Compound, Space group, Case, Theory, Remark, Solution energy (against bulk Pd and bulk Nb) [eV]
Nb2N (niobium nitride), P-31m, Pd substitutional on Nb (PdNb), DFT-r2SCAN, not checked against measurements, 2.34